Calculated properties

Al₂AsSb in #115, in the Ga₂AsSb lattice; PBEsol; elastic constant C33: 93.80 GPa; elastic constant C44: 42.65 GPa; Poisson's ratio (Hill average): 0.277; longitudinal speed of sound in a polycrystal: 5.178 km/s; transverse speed of sound in a polycrystal: 2.876 km/s; elastic Debye temperature: 322.9 K
Ni₂Mo in #194; LAK; density of states within about 0.4 eV of the Fermi level: 1.328 states/eV per atom
AgScS₂ in #160; PBEsol; volume: 20.0 Å³/atom
CoCuAl₄ in #123; PET-OMat-S (machine-learned potential); energy of formation: -0.22 eV/atom
BaAlPO3F2 in P-62c; PBEsol (remark: doubtful); mean electron mass: 4.93 m_e
strontium hydride (SrH₂) in #62, in the BaH₂ lattice; PBEsol; mean distance to the nearest neighbour: 2.574 Å; mean distance from the Sr site to its 9 nearest neighbours: 2.739 Å
Cs₄CuMnF₈ in #140; PBE+U; lattice constant a: 6.317 Å; lattice constant c: 29.05 Å
GaAlBi₂ in #115; PBE+D3; theoretical band gap: 0.00 eV
PtVSi in P63/mmc, +0.75% biaxial strain in the (0001) plane; CHGNet 0.3.0 (machine-learned potential); volume: 14.0 Å³/atom
Ba₂ZrTiO₆ in #38; PBE; density: 5.890 g/cm³; mean distance to the nearest neighbour: 2.137 Å; lattice constant a: 8.151 Å; lattice constant b: 5.916 Å; lattice constant c: 5.961 Å; mean distance from the Ba site to its 5 nearest neighbours: 2.873 Å
NaBiHfTiO₆ in #216; MACE-MPA-0 (machine-learned potential); volume: 12.8 Å³/atom
V₂CN in #164, uniaxial [0001] strain of +1%; PBEsol; net moment: 0.09 μB/atom